1. As2 Mo1 Nb1(11-20) slab (P-6m2), 6.3 Å film: GGA-PBEsol density of states within about 0.2 eV of the Fermi level 0.538 states/eV per atom
2. C3 Ta2 V1(110) slab (I4/mmm), 8.7 Å film: GGA-PBEsol (remark: doubtful: the k-mesh, or the interpolation on it, may be too coarse) density of states within about 0.2 eV of the Fermi level 0.469 states/eV per atom